Computed values

Task: estimate the rev-vdW-DF2 result for the dissociation of adsorbed SiHCl2 into adsorbed SiHCl and adsorbed Cl on the Si-terminated (021) surface of C49-TiSi2 (indexed with a < c < b).
Answer: transition-state Si–Cl bond length for the bond being broken 2.75 Å, imaginary frequency of the transition state (magnitude, rigid slab) 33 cm⁻¹, net adsorbate charge at the transition state from Bader analysis -0.81 e and ΔZPE‡ (forward) -0.03 eV